First-principles data

Task: estimate the r²SCAN+rVV10 result for an inhibitor layer of benzotriazole (bound by benzotriazole + OH* → C6H4N3* + H2O) on amorphous SiO<sub>2</sub> with 4.1×10¹⁴ OH/cm² (1.45 nm² supercell) (remark: this method missed its lab check on layers' densities and losses; one patch of a glass that a learned potential made; the full layer is unfavourable at 200 °C and 100 Pa; the slab has a lower form).
Answer: saturation coverage (until sites run out or further molecules gain over 0.6 eV less than the first) 2.1 molecules per nm²

Task: estimate the rev-vdW-DF2//r²SCAN+rVV10 result for an inhibitor layer of 1-hexyne (bound by BuCCH → C6H9* + ½ H2) on Cu(111) (clean surface) (1.48 nm² supercell) (remark: r2SCAN+rVV10 missed its lab check on layers' densities and losses).
Answer: saturation coverage (until sites run out or further molecules gain over 0.8 eV less than the first) 6.1 molecules per nm²

Q: What does RPBE//r²SCAN+rVV10 give for an inhibitor layer of butylphosphonic acid (bound by BuPO3H2 → BuPO3H2*) on TiN(111) surface with a full O monolayer at bulk-continuation N sites, one in three O present as O-H (1.62 nm² supercell) (remark: r2SCAN+rVV10 missed its lab check on layers' densities and losses)?
A: The saturation coverage (until sites run out or further molecules gain over 0.5 eV less than the first) is 3.7 molecules per nm².

Task: estimate the r²SCAN+rVV10 result for an inhibitor layer of N,N-dimethylaniline (bound by PhNMe2 → C8H10N* + ½ H2) on W(110) (clean surface) (1.48 nm² supercell) (remark: this method missed its lab check on layers' densities and losses).
Answer: saturation coverage (until sites run out or further molecules gain over 2.0 eV less than the first) 2.0 molecules per nm²

Q: What does HSE06-D3(BJ)//r²SCAN+rVV10 give for an inhibitor layer of pyridine (bound by pyridine → pyridine*) on amorphous Al<sub>2</sub>O<sub>3</sub> with 7.2×10¹⁴ OH/cm² (1.11 nm² supercell) (remark: r2SCAN+rVV10 missed its lab check on layers' densities and losses; one more molecule would fit; one patch of a glass that a learned potential made; the slab has a lower form)?
A: The saturation coverage (until sites run out or further molecules gain over 0.5 eV less than the first) is 1.8 molecules per nm².

Q: What does HSE06-D3(BJ)//r²SCAN+rVV10 give for an inhibitor layer of (dimethylamino)trimethylsilane (bound by SiMe3(NMe2) + H* → SiC3H9* + C2H7N) on amorphous HfO<sub>2</sub> with 6.7×10¹⁴ OH/cm² (1.19 nm² supercell) (remark: r2SCAN+rVV10 missed its lab check on layers' densities and losses; one patch of a glass that a learned potential made; sensitive to the site)?
A: The saturation coverage (until sites run out or further molecules gain over 0.5 eV less than the first) is 2.5 molecules per nm².

Q: What does ωB97M-V//r²SCAN+rVV10 give for an inhibitor layer of acetylacetone (enol) (bound by Hacac + OH* → C5H7O2* + H2O) on amorphous TiO<sub>2</sub> with 4.1×10¹⁴ OH/cm² (1.46 nm² supercell) (remark: r2SCAN+rVV10 missed its lab check on layers' densities and losses; one patch of a glass that a learned potential made; sensitive to the site)?
A: The saturation coverage (until sites run out or further molecules gain over 1.0 eV less than the first) is 2.0 molecules per nm².

Task: estimate the r²SCAN+rVV10 result for an inhibitor layer of N,N-dimethylaniline (bound by PhNMe2 → C8H10N* + ½ H2) on Mo(110) (clean surface) (1.54 nm² supercell) (remark: this method missed its lab check on layers' densities and losses).
Answer: saturation coverage (until sites run out or further molecules gain over 2.0 eV less than the first) 2.0 molecules per nm²

Task: estimate the optB88-vdW//r²SCAN+rVV10 result for an inhibitor layer of pivalic acid (bound by tBuCOOH + NH2* → C5H9O2* + NH3) on a-Si<sub>3</sub>N<sub>4</sub> surface bearing 4.3 NH<sub>2</sub> groups and 4.3 NH groups per nm² (1.16 nm² supercell) (remark: r2SCAN+rVV10 missed its lab check on layers' densities and losses; one patch of a glass that a learned potential made; the slab has a lower form).
Answer: saturation coverage (until sites run out or further molecules gain over 0.6 eV less than the first) 3.4 molecules per nm²

Q: What does r²SCAN+rVV10 give for an inhibitor layer of 1,2,4-triazole (bound by triazole → C2H3N3*) on Ru(0001) (clean surface) (1.57 nm² supercell) (remark: this method missed its lab check on layers' densities and losses)?
A: The saturation coverage (until sites run out or further molecules gain over 1.6 eV less than the first) is 3.8 molecules per nm².

Task: estimate the rev-vdW-DF2//r²SCAN+rVV10 result for an inhibitor layer of acetylacetone (enol) (bound by Hacac + OH* → C5H7O2* + H2O) on Cu<sub>2</sub>O(100) model of the Cu native oxide, with 5.6 bridging OH sites per nm² (1.43 nm² supercell) (remark: r2SCAN+rVV10 missed its lab check on layers' densities and losses).
Answer: saturation coverage (until sites run out or further molecules gain over 0.5 eV less than the first) 2.8 molecules per nm²